{"compound": "sodium palladium fluoride (Na6PdF8)", "space_group": "Fm-3m", "system": "(311) surface", "method": "DFT (r2SCAN)", "specific surface energy [J/m²]": 0.6}
{"compound": "copper titanium telluride (Cu4TiTe4)", "space_group": "P-43m", "method": "r²SCAN+rVV10", "crystal density [g/cc]": 6.40, "energy above the convex hull of competing phases [meV atom⁻¹]": 30, "cohesive energy of the solid [eV per atom]": 3.81}
{"compound": "Tl2SeBr2Cl4", "space_group": "I4/m", "method": "HSEsol", "optical permittivity ε_opt": 4.66, "lowest optical phonon frequency at Γ [cm⁻¹]": 22, "maximum phonon frequency ω_max at Γ (with NAC) [cm⁻¹]": 311}
{"compound": "orthorhombic lanthanum scandium oxide", "system": "temperature: 300", "method": "hybrid DFT (HSE06)", "c-axis κ_l at T = 300 K obtained by solving the BTE at the HSE06 level [W m-1 K-1]": 5.55}
{"compound": "mercury beryllium selenide (Hg3BeSe4)", "space_group": "I-42m", "method": "Boltzmann equation in r²SCAN", "mean phonon Γ/ω at 300 K (r2SCAN BTE) [%]": 8.46}
{"compound": "zinc-blende GaSb", "space_group": "F-43m", "system": "(110) surface", "method": "DFT (r2SCAN)", "specific surface energy [J/m²]": 0.6}
{"compound": "bismuth manganese trioxide (BiMnO3)", "space_group": "Pnma", "method": "r²SCAN+rVV10", "atomic volume [Å³/atom]": 12}
{"compound": "Zr6Sn2O", "space_group": "P4/mnc", "method": "DFT (r2SCAN)", "ΔH_f [eV per atom]": -0.9}
{"compound": "Bi3TaO7", "space_group": "P-1", "system": "(10-1) surface", "method": "r²SCAN+rVV10", "specific surface energy [J/m²]": 0.7}
{"compound": "SrY2S4", "space_group": "Pnma", "method": "DFT (r2SCAN)", "modulus of rigidity [GPa]": 34, "elastic modulus [GPa]": 87}
{"compound": "zinc-blende beryllium telluride", "method": "DFT (r2SCAN)", "lattice thermal conductivity along the a axis at 300 K from the Boltzmann transport equation with r2SCAN [W m-1 K-1]": 77.25, "BTE-calculated b-direction phonon thermal conductivity κ_ph at 300 K in r2SCAN [W m-1 K-1]": 77.25, "lattice thermal conductivity along the c axis at 300 K (BTE, r2SCAN) [W m-1 K-1]": 77.25, "phonon MFP at 50% of cumulative κ_L at 300 K from the Boltzmann transport equation with r2SCAN [nm]": 161.9, "r2SCAN-BTE orientationally averaged lattice thermal conductivity at 300 K in the isotopically pure limit [W m-1 K-1]": 152.78, "relative weight of four-phonon processes in the scattering of heat-conducting phonons at 300 K (r2SCAN Boltzmann transport) [%]": 10.0}
{"compound": "manganese gallium nitride (Mn3GaN)", "space_group": "Pm-3m", "method": "DFT (r2SCAN)", "stabilisation energy of non-collinear magnetic order with respect to the lowest-energy collinear order [meV per magnetic atom]": 44.2, "stabilisation energy of non-collinear magnetic order at fixed crystal structure [meV per magnetic atom]": 56.5, "energy lowering from the most stable planar or collinear to a non-coplanar spin structure [meV per magnetic atom]": 0.0, "energy gain of the lowest magnetic state found (collinear or noncollinear) over the trial's own order [meV per magnetic atom]": 72.9, "∠(S_i, S_j) for the closest spins that are neither parallel nor antiparallel [degrees]": 120, "net moment per magnetic atom from an unconstrained noncollinear calculation [μ_B]": 0.00}
{"compound": "MnZrO3", "space_group": "R3c", "method": "HSE06 with independent particles, at long wavelengths", "static birefringence Δn (HSE06, IPA)": 0.045, "HSE06 independent-particle refractive index in the long-wavelength limit": 2.02}
{"compound": "yttrium scandium telluride (YSc2Te)", "space_group": "Cmcm", "system": "(021) surface", "method": "r²SCAN+rVV10", "specific surface energy [J/m²]": 1.2}
{"compound": "rutile germanium(IV) oxide", "system": "gap: HSE06, wavelength: 589, thickness: 500", "method": "r²SCAN with independent particles and HSE06's gap, at 589 nm", "real part of the refractive index at 589 nm (provided the direct gap exceeds the photon energy)": 1.934, "birefringence at 589 nm (if below the direct band gap)": 0.074}
{"compound": "Y-Cu-Al compound YCu2Al", "space_group": "Fm-3m", "method": "phonons alone in r²SCAN, at 300 K", "conduction-electron mean free path at 300 K calculated with r2SCAN plus any correction for spin-orbit interaction [nm]": 5.7, "phonon-limited electrical resistivity at 300 K (r2SCAN, including any spin-orbit correction) [micro-ohm cm]": 27.64}